r2SCAN+U gives tetragonal Ba₄Fe₃MoO₁₂ (#123) a field gradient Vzz (Ba) of -2.54 ×10²¹ V/m², a field gradient's asymmetry (Ba) of 0.41, a quadrupole coupling size (Ba) of 14.5 MHz, a highest NQR line (Ba) of 7.44 MHz, a field gradient Vzz (Mo) of -4.92 ×10²¹ V/m² and a field gradient's asymmetry (Mo) of 0.00.
r²SCAN gives tetragonal CaIrP (#109) a width of hyperbolic range of 0.00 eV and a mean interband ε2 from 800 to 2500 nm of 32.
r2SCAN+U shifted to the HSE06 gap predicts that monoclinic NbVO₄ (#12) has a refractive index at 589 nm (at 19° from a) of 2.18, a refractive index at 589 nm (at 19° from b) of 2.19 and a refractive index at 589 nm (nearly perpendicular to the ab plane) of 2.31.
r²SCAN gives monoclinic Sr₆IrIn₂ (#14) a magnetisation of 0.030 T and a spin polarisation at Fermi level of -75 %.
r2SCAN + SOC predicts that trigonal K₃MgCd₂Cl₉ (#164) has a r2SCAN gap with the coupling of 3.45 eV.
r²SCAN predicts that hexagonal Zr₃Ir₂PtAl₃ (#189) has a mean interband ε2 from 800 to 2500 nm of 27.
HSE predicts that monoclinic SrAg₂F₆ (#11) has a calculated least direct gap of 2.97 eV.
r²SCAN gives orthorhombic ScZr₂NiAg₂Al₃ (#38) an interband ε2 (3 eV) of 13 and an interband ε2 (5 eV) of 9.4.